First-principles data

Within r2SCAN, a platinum-for-silicon substitution in chalcopyrite zinc silicon phosphide (on 1 of 10 sublattice sites) is found to have an energy of substitution of 1.65 eV. Ti substituting for Nb in TaNbRu4Rh2 (P4/mmm) (1 in 4) was studied in optB88-vdW, where its N(E) within ~0.4 eV of EF equals 0.993 states/eV per atom. tetragonal Cs2HfBrCl4I (I4mm, #107) was studied in HSE06 (remark: doubtful), where its effective mass of electrons equals 1.78 mₑ. Within r2SCAN, a neutral strontium monovacancy in tetragonal ordered SrAg2In1.5Al0.5 (P-4m2, #115) (30 atoms per supercell, pure elements as reference) is found to have an E_f of 3.05 eV. Within r2SCAN, the (110) surface of CsKAgSb (Ama2) (7.7 Å film) is found to have an avg. NN distance rNN of 3.107 angstrom, a film thickness (nucleus to nucleus) of 6.790 angstrom and a minimum interatomic distance of 2.644 angstrom. monoclinic ordered Mg0.5Hg0.5Se (Cm, #8) was studied in MACE-MPA-0 (machine-learned potential), where its volume per atom equals 29.1 Å^3/atom. The (001) face of tetragonal lanthanum orthoantimonate (I41/a, #88) (8.7 Å thin film) was studied in HSE06, where its surface energy σ equals 0.77 J/m^2. Within LDA, TlMnAlF6 (P312) is found to have a maximum site-projected spin moment of 4.860 μB. orthorhombic copper germanium selenide (Cmc21, #36) was studied in AK13, where its calculated electronic band gap equals 0.37 eV. As measured, Cu2GeSe3 (Imm2) has a band gap of 0.8 eV. ullmannite-type IrBiTe was studied in PBEsol, where its volume per atom equals 23.1 Å^3/atom. The (110) surface of NaO3Cl (P213) (9.3 Å film) was studied in r2SCAN+D3(BJ), where its electron affinity χ equals 1.11 eV. Ni substituting for Ag (6-fold site) in MgLaAg (P-62m) (1 in 9) was studied in PBEsol, where its N(E) within ~0.4 eV of EF equals 0.973 states/eV per atom. The (010) face of orthorhombic FeGeOS (P212121, #19) (7.2 Å thin film) was studied in HSE06 (remark: doubtful), where its electron affinity χ equals 4.38 eV. Within PBEsol0, Sr2Nb2O7 (Cmc21) is found to have a calculated electronic band gap of 4.87 eV. Experimentally, Sr2Nb2O7 (Cmc21) has a band gap of 3.9 eV (layered perovskite). The (111) surface of NbW (Fd-3m) (7.4 Å film) was studied in PBEsol, where its N(E) within ~0.2 eV of EF equals 1.116 states/eV per atom. Within EV93, the neutral fluorine self-interstitial in tetragonal PdZnF4 (I-4, #82) (simulation box of 24 atoms) is found to have a net spin magnetisation per cell of 0.999 μB and a maximum site-projected spin moment of 0.314 μB.